Computed values

Task: estimate the r2SCAN result for Co3Ir5 (space group C2/c, monoclinic).
Answer: shear modulus 137 GPa and E 356 GPa

Task: estimate the r2SCAN result for Ti2Rh5Ga (space group Pbam, orthorhombic).
Answer: shear modulus 108 GPa and E 281 GPa

Task: estimate the r2SCAN result for Rb2Zn3S4 (space group Ibam, orthorhombic).
Answer: shear modulus 17 GPa and E 44 GPa

Task: estimate the r2SCAN result for Zr2S3 (space group C2/m, monoclinic).
Answer: shear modulus 50 GPa and E 125 GPa

Task: estimate the r2SCAN result for Nb4NiGa (space group P4/mcc, tetragonal).
Answer: shear modulus 105 GPa and E 264 GPa

Task: estimate the r2SCAN result for Tl2Cu2GeTe4 (space group Fmm2, orthorhombic).
Answer: shear modulus 15 GPa and E 39 GPa

Q: What does r2SCAN give for Ba2Pt5Cu5 (space group Pmmm, orthorhombic)?
A: The shear modulus is 56 GPa and the E is 147 GPa.

Task: estimate the r²SCAN+U result for YMnW2O8 (space group P2).
Answer: shear modulus 65 GPa and E 169 GPa

Q: What does r2SCAN give for TmMgAu (space group P-62m, hexagonal)?
A: The shear modulus is 26 GPa and the E is 71 GPa.

Task: estimate the r²SCAN+U result for CrTi7F24 (space group P-1, triclinic).
Answer: shear modulus 25 GPa and E 54 GPa

Task: estimate the r2SCAN result for Co7Pt (space group Fm-3m, cubic).
Answer: shear modulus 100 GPa and E 259 GPa

Task: estimate the r2SCAN result for Zr4PtGa (space group P4/mcc, tetragonal).
Answer: shear modulus 31 GPa and E 85 GPa

Q: What does PBEsol give for pentaniobium trisilicide (space group I4/mcm, tetragonal)?
A: The shear modulus is 133 GPa and the E is 329 GPa.
Experimentally, it has a Young's modulus of 330 GPa.

Q: What does r2SCAN give for Hf4CoGa (space group P4/mcc)?
A: The shear modulus is 33 GPa and the E is 92 GPa.

Task: estimate the r2SCAN result for MnGeN2 (space group Pna21).
Answer: shear modulus 76 GPa and E 198 GPa

Q: What does LDA give for YZr2N3 (space group I4/mmm)?
A: The shear modulus is 169 GPa and the E is 412 GPa.

Q: What does r2SCAN give for ZrRu3C (space group Pm-3m, cubic)?
A: The shear modulus is 167 GPa and the E is 417 GPa.

Task: estimate the r2SCAN result for HfZr3O8 (space group P1).
Answer: shear modulus 95 GPa and E 244 GPa

Q: What does r2SCAN give for MgNi6Si4 (space group R-3m, rhombohedral)?
A: The shear modulus is 50 GPa and the E is 138 GPa.

Task: estimate the r2SCAN result for NbBe3 (space group R-3m, rhombohedral).
Answer: shear modulus 136 GPa and E 317 GPa

Task: estimate the r2SCAN result for MnIr5 (space group Cmmm).
Answer: shear modulus 194 GPa and E 481 GPa

Q: What does r²SCAN+D4 give for ikunolite (Bi4S3) (space group R-3m)?
A: The shear modulus is 15 GPa and the E is 38 GPa.

Task: estimate the r2SCAN result for AgCd2AlS4 (space group I-42m, tetragonal).
Answer: shear modulus 19 GPa and E 52 GPa

Task: estimate the r2SCAN result for Li3YPt2 (space group P-3m1).
Answer: shear modulus 25 GPa and E 68 GPa

Q: What does r²SCAN+rVV10 give for CdGaSbSe (space group R3m, rhombohedral)?
A: The shear modulus is 24 GPa and the E is 64 GPa.

Task: estimate the r²SCAN+rVV10 result for KBiMgCl6 (space group P-31c, trigonal).
Answer: shear modulus 8 GPa and E 21 GPa

Q: What does r²SCAN+rVV10 give for ordered In0.25Al0.75Te (space group P63mc, hexagonal)?
A: The shear modulus is 15 GPa and the E is 38 GPa.

Task: estimate the r2SCAN result for ZrRhZn (space group Cmcm, orthorhombic).
Answer: shear modulus 61 GPa and E 163 GPa

Q: What does r2SCAN give for Cu8Zn2Si (space group C2/m, monoclinic)?
A: The shear modulus is 50 GPa and the E is 136 GPa.

Task: estimate the r²SCAN+rVV10 result for ZnGeSbAs (space group Cc, monoclinic).
Answer: shear modulus 37 GPa and E 94 GPa

Task: estimate the r²SCAN+rVV10 result for CaTb2Zn3 (space group P4/mmm, tetragonal).
Answer: shear modulus 32 GPa and E 80 GPa

Task: estimate the r2SCAN result for Ac2Ir (space group Pnma, orthorhombic).
Answer: shear modulus 17 GPa and E 45 GPa